{"formula": "Ir(C2H4)2Cp adsorbed on Ir(111) precovered with 3.7 NH per nm²", "case": "surface cell area 1.61 nm²", "xc": "rev-vdW-DF2", "remark": "the layer has a lower arrangement that the search missed; the search may have missed a lower arrangement of the layer", "net QTAIM charge on the adsorbate [e]": 0.03, "ΔΦ (after minus before adsorption) [eV]": -0.20, "highest harmonic wavenumber of the adsorbate [cm⁻¹]": 3157}
{"formula": "NH2 on F-precovered Rh(111) (11.9 F/nm²)", "case": "surface cell area 1.01 nm²", "xc": "rev-vdW-DF2", "remark": "the layer rearranges into a higher form than its reference, and a lower one may exist", "net QTAIM charge on the adsorbate [e]": 0.07, "ΔΦ (after minus before adsorption) [eV]": -0.57, "highest harmonic wavenumber of the adsorbate [cm⁻¹]": 3161}
{"formula": "CHOH adsorbed on the (0001) surface of ruthenium precovered with 1.3 dmpd per nm²", "case": "1.59 nm² cell, dmpd: 2,4-dimethylpentadienyl", "xc": "rev-vdW-DF2", "remark": "an adsorbed state may be short-lived", "net QTAIM charge on the adsorbate [e]": -0.46, "ΔΦ (after minus before adsorption) [eV]": -0.12, "highest harmonic wavenumber of the adsorbate [cm⁻¹]": 3481}
{"formula": "RuH(PF3)3 adsorbed on the Al/Ru-terminated RuAl(110) surface", "xc": "rev-vdW-DF2", "remark": "some starts fell apart, so it may be short-lived", "net QTAIM charge on the adsorbate [e]": -1.02, "ΔΦ (after minus before adsorption) at one adsorbate per 1.77 nm² [eV]": 0.39, "highest harmonic wavenumber of the adsorbate [cm⁻¹]": 1247}